First-principles data

Task: estimate the GGA-PBEsol result for Gd-doped wurtzite GaN with Gd on 33.3% of cation sites ((0001) film, in-plane biaxial strain -3%, a single quasi-random Ga$_{32}$Gd$_{16}$N$_{48}$ configuration, best (lowest) unconstrained path found for reversing P in 48 f.u.) (remark: not checked against measurements).
Answer: switching barrier E$_{b}$ 45.6 meV per formula unit